Simulation summary

formula, space group, case, method, remark, result
4H-SiC, -, "silver replacing silicon (Ag(Si)), on the hexagonal site of Si, net spin 2 μB at charge +1 and 3 μB at charge 0", r²SCAN + one-dimensional multiphonon theory with HSE06 coupling, "such values missed their lab check badly, and real capture can be far faster", hole capture cross section by direct multiphonon emission at room temperature for the defect in charge state 0 6e-15 cm²
Si, -, "defect pair of a substitutional gold dopant and a substitutional carbon dopant (Au(Si)–C(Si)), net spin 0 μB at charge +1 and 1 μB at charge 0", DD-r²SCAN + one-dimensional multiphonon theory with HSE06 coupling, "such values missed their lab check badly, and real capture can be far faster", hole capture cross section by direct multiphonon emission at room temperature for the defect in charge state 0 3e-15 cm²
monoclinic HfO2, -, "interstitial ruthenium atom (Ru(i)), net spin 2 μB at charge +2 and 1 μB at charge +1", r²SCAN + one-dimensional multiphonon theory with HSE06 coupling, "the spin is unsure; the host also self-traps holes; other routes probably dominate; such values missed their lab check badly, and real capture can be far faster", hole capture cross section by direct multiphonon emission at room temperature for the defect in charge state +1 2.9e-23 cm²
GaN, -, "silicon replacing nitrogen (Si(N)), net spin 0 μB at charge +5 and 1 μB at charge +4", HSE06 + one-dimensional multiphonon theory, "it has rearranged away from the named sites; one charge is never the lowest (negative U); the same atoms are lower as another defect; an unsure charge correction; the carrier changes its orbital on the way; from an extrapolated curve; other routes probably dominate; such values missed their lab check badly, and real capture can be far faster", "direct MPE electron capture cross section at room temperature (initial charge +5) 2.7e-21 cm²; direct MPE electron capture cross section at 150 K (initial charge +5) 6.4e-22 cm²; direct MPE electron capture cross section at 450 K (initial charge +5) 1.3e-20 cm²; direct multiphonon rate coefficient for electron capture at room temperature into the defect with initial charge q = +5 7.1e-14 cm³/s; activation energy of the electron capture cross-section near 300 K, charge state +5 0.08 eV"
β-Ga2O3, C2/m, "vacancy of O next to a vacancy of O, on the O site with 3 Ga neighbours at a mean 1.91 Å and the O site with 3 Ga neighbours at a mean 1.87 Å, net spin 0 μB at charge +2 and 1 μB at charge +1", DD-r²SCAN + one-dimensional multiphonon theory with HSE06 coupling, "one charge is never the lowest (negative U); from an extrapolated curve; near or past the s-wave limit, so it only shows fast capture; such values missed their lab check badly, and real capture can be far faster", direct MPE electron capture cross section at room temperature (initial charge +2) 1.4e-12 cm²
low quartz (SiO2), -, "interstitial iridium atom (Ir(i)), net spin 2 μB at charge +1 and 1 μB at charge 0, in a metastable form at charge +1", HSE06 + one-dimensional multiphonon theory, "other routes probably dominate; depends on where the coupling is taken; such values missed their lab check badly, and real capture can be far faster", "direct MPE electron capture cross section at room temperature (initial charge +1) 7.4e-20 cm²; direct MPE electron capture cross section at 150 K (initial charge +1) 7.8e-20 cm²; direct MPE electron capture cross section at 450 K (initial charge +1) 1.1e-19 cm²; direct multiphonon rate coefficient for electron capture at room temperature into the defect with initial charge q = +1 1.2e-12 cm³/s; activation energy of the electron capture cross-section near 300 K, charge state +1 0.01 eV"
β-Si3N4, No. 176, "osmium replacing silicon (Os(Si)), net spin 2 μB at charge +2 and 1 μB at charge +1", DD-r²SCAN + one-dimensional multiphonon theory with HSE06 coupling, "the spin is unsure; such values missed their lab check badly, and real capture can be far faster", hole capture cross section by direct multiphonon emission at room temperature for the defect in charge state +1 6.6e-20 cm²
InGaZnO4, No. 10, "gallium monovacancy (V(Ga)), with its cations ordered, net spin 1 μB at charge -2 and 0 μB at charge -3", HISS + one-dimensional multiphonon theory with HSE06 coupling, "one charge is never the lowest (negative U); the same atoms are lower as another defect; from an extrapolated curve; other routes probably dominate; such values missed their lab check badly, and real capture can be far faster", hole capture cross section by direct multiphonon emission at room temperature for the defect in charge state -3 5.5e-17 cm²
AlN, -, "interstitial hydrogen atom (H(i)), net spin 1 μB at charge 0 and 0 μB at charge -1", HSE06 + one-dimensional multiphonon theory, "one charge is never the lowest (negative U); such values missed their lab check badly, and real capture can be far faster", "direct MPE electron capture cross section at room temperature (initial charge 0) 4.6e-19 cm²; direct MPE electron capture cross section at 150 K (initial charge 0) 2.6e-19 cm²; direct MPE electron capture cross section at 450 K (initial charge 0) 1.4e-18 cm²; direct multiphonon rate coefficient for electron capture at room temperature into the defect with initial charge q = 0 9.8e-12 cm³/s; activation energy of the electron capture cross-section near 300 K, charge state 0 0.05 eV"